YMgAgAu (F-43m) by DFT (r2SCAN) -> bulk modulus 83 GPa
AgAlP2Se6 (C2) by r2SCAN+rVV10 -> bulk modulus 32 GPa
Y10NiAl3 (P63/mmc) by DFT (r2SCAN) -> bulk modulus 54 GPa
Mg2Pd6BP (P-1) by DFT (r2SCAN) -> bulk modulus 130 GPa
BaLa2ScO5 (Immm) by DFT (r2SCAN) -> bulk modulus 123 GPa
Mg2TaMoO6 (P21/m) by r2SCAN+U -> bulk modulus 184 GPa
ScPd2In7 (I4/mmm) by DFT (r2SCAN) -> bulk modulus 78 GPa
RuSbO4 (I41md) by DFT (r2SCAN) -> bulk modulus 229 GPa